DFT (r2SCAN) run on Al1 Hf2 Nb1 in P4/mmm, no. 123, neutral missing Hf atom, 32-atom cell, chemical potentials of the pure elements finished: energy of formation = 2.66 eV